First-principles data

According to r²SCAN, tetragonal ThBiTe (P4/nmm) has a phonon-limited resistivity at 300 K along the best direction of 15.91 μΩ cm.
At the r²SCAN+rVV10 level, Mn3GeS4 (I4/mmm) shows an energy of formation of -0.85 eV per atom.
According to r²SCAN+rVV10, Rb2Ni3Se4 (Fmmm) has a hole mass in the heaviest direction of 35.68 mₑ, a holes' distance to the next band at their edge of 0.44 eV, an electrons' least distance to the next band, among the states near their edge of 0.45 eV, a holes' least distance to the next band, among the states near their edge of 0.27 eV and a mean mass of the heavier carrier of 1.48 mₑ.
According to rev-vdW-DF2, orthorhombic indium(II) sulfide (Pnnm) has a net moment of 0.00 μB per atom.
According to a calculation of effective masses (r²SCAN on HSE06's structure, without spin-orbit coupling), YAgO2 (P63/mmc) has a distance from the holes' edge to the other spin's of 0.00 eV.
At the the Bethe-Salpeter equation (on r²SCAN's bands) level, LiBeB4N5 (Cmcm) shows a binding energy of the lowest singlet exciton by the Bethe-Salpeter equation of 0.863 eV, a height of the first bright exciton above the lowest singlet of 75 meV, a separation of the lowest singlet from the first that isn't dark of 75 meV, a total oscillator strength of the first bright exciton of 8.20 per nm³, a best-polarised oscillator strength of the first bright exciton of 24.6 per nm³ and a height of the lowest singlet exciton above the lowest triplet of 134.3 meV.
According to r²SCAN+rVV10, monoclinic NaSi2P3 (Cc) has a density of 2.36 g/cm³ and a cohesive energy of 3.80 eV/atom.
According to r²SCAN, Ba2NdAlO5 (P21) has a hydrostatic piezoelectric coefficient of 4.1 pC/N, a least principal strain coefficient in a field along the polar axis of -6.5 pC/N, a largest piezoelectric shear coefficient of 21.1 pC/N and a largest coupling of a shear thickness vibration of 7.4 %.
At the r²SCAN level, monoclinic KGeSiH (C2/m) shows a calculated Kane energy of the transition across the least direct gap of 0.21 eV and a calculated height of the onset of absorption above the band gap of 0.31 eV.
At the r²SCAN+rVV10 level, orthorhombic Ta3CsTe3 (Immm) shows a spin polarisation of the current, negative for the minority spin of 0.0 %, a root-mean-square Fermi velocity of 9.81 10⁵ m/s, a lowest plasma frequency of any direction of 0.09 eV, a resistivity times mean free path of 46.7 10⁻¹⁶ Ω m², a resistivity times mean free path, along the best axis of 29.5 10⁻¹⁶ Ω m² and a highest plasma frequency of 4.11 eV.
At the PBEsol level, Rb2K7(BH4)2 (I-4m2) shows a density of 1.19 g/cm³ and a states at Fermi level of 0.29 per eV per atom.
According to LDA, RbBiTi2O6 (Amm2) (remark: without LO-TO splitting) has a top optical phonon of 833 cm⁻¹.
At the r²SCAN+rVV10 level, SrNiSi (P4/nmm) shows a volume of 23.1 Å³ per atom.
According to r²SCAN, tetragonal AgCuMn3 (P4/nmm) has a volume of 14.7 Å³ per atom.
According to r²SCAN, zinc-blende MnSe (F-43m) has a mean electron mass of 1.28 electron masses.
According to r²SCAN, cubic Be2Au (Fd-3m) has a density of 10.86 g/cm³, a cohesive energy of 3.79 eV/atom and a states at Fermi level of 0.12 per eV per atom.
According to HSE06, cubic TlIrCs2H6 (Fm-3m) has a calculated least direct gap of 2.91 eV, a calculated band gap with spin-orbit coupling of 2.07 eV, a density of 6.47 g/cm³ and an energy above competing phases of 81 meV/atom.
According to r²SCAN, LiWO3(OH) (P-1) has a net moment of 0.00 μB per atom.
At the r²SCAN level, trigonal LaGeAsO6 (P312) shows a volume of 12.3 Å³ per atom.
According to r²SCAN, In2Ni3S2 shandite has a resistivity at 300 K of a square wire 8 nm wide in r2SCAN of 39.8 μΩ cm.
At the HSE06 level, LiSbSCl2 (Cmcm) shows a calculated band gap of 2.79 eV.
According to HSE06, corundum-type gallia has a calculated band gap of 4.62 eV. Experimentally, it has a band gap of 5.1 eV (α, corundum).
According to r²SCAN, trigonal CuScAsCl (P-3m1) has an energy of formation of -1.31 eV per atom.
According to r²SCAN, monoclinic HfCsF5 (C2/m) has a net moment of 0.00 μB per atom.